Simulation summary

formula, space group, system, functional, remark, result
CaRu2C2, I4/mmm, -, HSE, doubtful: it includes the strain energy of another functional's geometry, E_form 0.1 eV per atom
Pd2Ga2Al, P-3m1, -, rev-vdW-DF2, -, calculated band gap 0.0 eV
In5AlN5As, P1, -, GGA-PBEsol, -, density of states within about 0.4 eV of the Fermi energy 0.074 states/eV per atom
Mg3IrZn8, Cm, "neutral C in an interstitial position, 36-atom cell, from the pure elements", TM, doubtful: it includes the strain energy of another functional's geometry, ΔE_f 3.0 eV
Ba2PtPdGa6, R-3m, "neutral Pt monovacancy, 40-atom cell", HSE03, -, density of states within about 0.4 eV of the Fermi energy 0.301 states/eV per atom
Li3ClI2, Imm2, "neutral Cl vacancy, 30-atom cell", AM05, -, cell spin magnetic moment 1 μB; highest spin moment of any atom 0.034 μB
(001) Ti2IrRh surface, Cmcm, 8.5 Å film, HSE, doubtful: it includes the strain energy of another functional's geometry, surface energy σ 2.5 J/m2
Hf2WAlGa2, C2/m, -, HSE, -, bulk modulus B 157 GPa